formula	space group	method	result	measured
Ca3Ga2Sn2SiO12	I41/acd	hybrid DFT (HSE06)	calculated least direct gap 4.85 eV; calculated band gap with spin-orbit coupling 4.85 eV; calculated least direct gap with spin-orbit coupling 4.85 eV	-
BaPb2As2	R-3m	r²SCAN+rVV10	permittivity at 633 nm (ε1) 20; permittivity at 633 nm (ε2) 11	-
Y3Fe8Al	R3m	DFT (r2SCAN)	volume 16 Å³ per atom	-
Ru2ZnB2	Cmmm	DFT (r2SCAN)	elastic constant (C44) 85.7 GPa; elastic constant (C55) 133 GPa; elastic constant (C66) 95.7 GPa	-
Ba4PdP	C2/m	r²SCAN+rVV10	resistivity times mean free path along worst axis 72.9 ×10⁻¹⁶ Ω m²; spin polarisation of current 9 %	-
LiI	Fm-3m	r²SCAN+rVV10	energy above hull 0.0 meV/atom; cohesive energy 2.90 eV/atom; density 4.19 g/cm³; formation energy with spin-orbit coupling -1.350 eV/atom	cohesive energy 130 kcal/mol (heat of vaporization), density 4.061 g/cm³ (NaCl structure, 298 K, X-ray density, X-ray diffraction), formation enthalpy -271 kJ/mol (cubic)
LaMnSbO	P4/nmm	DFT (r2SCAN)	Curie Weiss temperature -2070 K	-
Ra2SrS3	P-3m1	hybrid DFT (HSE06)	calculated band gap 3.3 eV	-
ZrNb2B6	P6/mmm	DFT (r2SCAN)	field gradient Vzz (Zr) 3.23 ×10²¹ V/m²; field gradient's asymmetry (Zr) 0.00; quadrupole coupling size (Zr) 13.8 MHz; highest NQR line (Zr) 4.13 MHz; field gradient Vzz (Nb) 5.40 ×10²¹ V/m²; field gradient's asymmetry (Nb) 0.00	-
KRaAs	Pnma	r²SCAN+rVV10	field gradient Vzz (K) -0.72 ×10²¹ V/m²; field gradient's asymmetry (K) 0.70; quadrupole coupling size (K) 1.05 MHz; highest NQR line (K) 0.564 MHz; field gradient Vzz (Ra) 6.63 ×10²¹ V/m²; field gradient's asymmetry (Ra) 0.39	-
PrTbH2Br4	P-6m2	r²SCAN+rVV10	hole mass (in the ab plane) 2.2 m_e; hole mass (along c) 3.2 m_e	-
Li2TeO3	C2/c	r²SCAN+rVV10	mean electron mass 2.10 electron masses	-
AgZnRuF6	P-31c	DFT (r2SCAN)	net moment 0.0 μB per atom	-
Cs2LiCrH6	P-3m1	DFT (r2SCAN)	mean Bader basin volume (Cs) 38.9 Å³; mean Bader basin volume (Li) 3.5 Å³; mean Bader basin volume (Cr) 11.2 Å³; mean Bader basin volume (H) 12.9 Å³	-
V3Cr2Ru	P4/mmm	DFT (r2SCAN)	mean Bader charge (V) 0.67 e; mean Bader charge (Cr) -0.38 e; mean Bader charge (Ru) -1.24 e	-
RhIrGe2	Pmn21	DFT (r2SCAN)	colour CIELAB (L*) 74; colour CIELAB (a*) 0.00; colour CIELAB (b*) -1; colour CIELAB (C*) 1	-
K2Sc2UTe6	C2/m	r²SCAN+rVV10 shifted to the HSE06 gap	refractive index at long wavelengths 2.59; electronic permittivity 6.70; refractive index at 589 nm 3.05; birefringence at long wavelengths 0.349; birefringence at 589 nm 0.739; onset of direct absorption at 1 per μm 1.73 eV	-
NaUO2Br2	Amm2	r²SCAN+U	electron mass (along a) 8.1 m_e; electron mass (along b) 8.5 m_e; electron mass (along c) 11 m_e	-
Y2HfP3	P-3m1	DFT (r2SCAN)	elastic constant (C11) 204 GPa; elastic constant (C12) 52.3 GPa; elastic constant (C13) 69.2 GPa; elastic constant (C33) 190 GPa; elastic constant (C44) 93.5 GPa; elastic constant (C14) 26.0 GPa	-
Ca8AuIn2	C2/m	DFT (r2SCAN)	shear modulus 16.6 GPa; Young's modulus 41.6 GPa; Poisson ratio 0.25; density 3.49 g/cm³; hydrostatic bulk modulus 27.8 GPa; universal anisotropy index 0.64	-
ordered Hf0.2Ti0.8Ir	P4/mmm	DFT (r2SCAN)	energy of formation -0.9 eV per atom	-
CaIr2Ga2	I4/mmm	DFT (r2SCAN)	mean Bader basin volume (Ca) 13.2 Å³; mean Bader basin volume (Ir) 25.4 Å³; mean Bader basin volume (Ga) 14.0 Å³	-
Mn5Nb(PO4)6	P1	r²SCAN+U	hole mass (at 21° from the normal to the ac plane) 2.9 m_e; hole mass (at 19° from [101]) 3.5 m_e; hole mass (at 16° from [11−1]) 4.1 m_e	-
Ce6ZnSi2S14	P3	hybrid DFT (HSE06)	calculated least direct gap 2.84 eV	Ce6ZnSi2S14 (hexagonal, P63): band gap 1.8 eV
orthorhombic MgC2O4·2H2O	-	r²SCAN+rVV10	hole mass (along c) 4.8 m_e; hole mass (along a) 4.9 m_e; hole mass (along b) 26 m_e	-
CrMnB3	Cmcm	DFT (r2SCAN)	shear modulus 202 GPa; Young's modulus 470 GPa; Poisson ratio 0.16; density 5.78 g/cm³; hydrostatic bulk modulus 230 GPa; universal anisotropy index 0.15	-
CaPd2Zn4	P42/mnm	DFT (r2SCAN)	nearest neighbours (Pd–Zn) 2.57 Å; nearest neighbours (Ca–Pd) 2.90 Å	-
BaSbO(BO3)	Pnma	r²SCAN with spin–orbit coupling	r2SCAN gap with the coupling 4.06 eV	-
CsLiReBr6	P-31c	r²SCAN+rVV10	distance to the next valence band of its spin 0.00 eV	-
FeIr5	P-62m	DFT (r2SCAN)	mean Bader charge (Fe) 0.86 e; mean Bader charge (Ir) -0.17 e	-
GaZr4S8	F-43m	DFT (r2SCAN)	interband ε2 (0.5 eV) 25; interband ε2 (0.75 eV) 11; interband ε2 (1 eV) 7.0; interband ε2 (1.25 eV) 2.6; interband ε2 (1.5 eV) 1.2; interband ε2 (2 eV) 0.72	-
Ti4FeNi	F-43m	DFT (r2SCAN)	energy of formation -0.2 eV per atom	-